Simulation summary

crystal & space group & system & theory & remark & result \\
\hline
AlCo$_{7}$ & Fm$\bar{3}$m & B$_\text{i}^{×}$ defect, 32-atom simulation cell & DFT-PBEsol & doubtful & total magnetization of the cell 35.46 μB \\
CrSbSe & P2$_{1}$3 & (001)-oriented surface, 12.6 Å slab & PBEsol+DMFT & - & largest local d moment surviving at long times in the paramagnet 3.921 μB; largest instantaneous d-electron local moment 4.061 μB \\
Ga$_{2}$RhSr$_{6}$ & P$\bar{6}$2m & - & DFT-PBEsol & - & V/N 32.8 Å^3/atom \\
SnGeHf$_{2}$Br$_{12}$ & C2/m & - & MS0 & doubtful & hole eff. mass (directional harmonic avg.) 0.481 m0 \\
SnNi$_{3}$Pt$_{4}$ & I4/mmm & - & SevenNet-0 (machine-learned potential) & - & elastic stiffness coefficient c$_{44}$ 71.94 GPa; Poisson's ratio (Hill) 0.377; longitudinal wave velocity of the polycrystalline aggregate 4.197 km s⁻¹; transverse acoustic velocity v$_{T}$ in polycrystalline form 1.864 km s⁻¹; θ$_{D}$ from the mean sound velocity 256.2 K \\
Tl6Cd2BiSb & Pm & - & SevenNet-0 (machine-learned potential) & doubtful: it relaxed to a cell whose proportions differ from the given one's by over 8% & enthalpy of formation 0.01 eV per atom \\
Mg2Cd3S2Se3 & Cm & (010) surface, 8.4 Å film & HISS & - & CBM depth below vacuum 3.62 eV \\
Zn$_{3}$Hg$_{2}$CdTe$_{6}$ & Pm & Cd$_\text{Hg}^{×}$ defect (site 1 of 2), 24-atom simulation cell & r2SCAN0 & - & calculated widest gap in the density of states around E$_{F}$ 2.117 eV; calculated occupied-unoccupied gap 2.117 eV \\
CaSn2S3 & I4/mmm & - & optB88-vdW & without LO-TO splitting & highest-frequency Γ mode without LO–TO splitting 219 cm^-1 \\
Ni$_{2}$PdSc$_{3}$ & P4/mmm & (110)-oriented surface, 4.5 Å slab & WC & - & D(E) averaged from about 0.2 eV below to about 0.2 eV above E$_{F}$ 0.712 states/eV per atom \\
Al$_{2}$Ag$_{3}$Au$_{3}$ & P$\bar{6}$2m & (10$\bar{1}$0)-oriented surface, 6.3 Å slab & DFT (LDA) & doubtful: it includes the strain energy of another functional's geometry & surface energy per unit area 1.58 J/m² \\
InRh$_{2}$Y$_{3}$ & P4/mmm & - & DFT (LDA) & - & calculated energy band gap 0.00 eV \\